{"formula": "Zr4BiSbAs2", "sg": "P-6m2", "xc": "r²SCAN", "Im ε_inter at ħω = 0.5 eV": 54, "Im ε_inter at ħω = 0.75 eV": 40, "Im ε_inter at ħω = 1 eV": 32, "Im ε_inter at ħω = 1.25 eV": 28, "Im ε_inter at ħω = 1.5 eV": 20, "Im ε_inter at ħω = 2 eV": 17}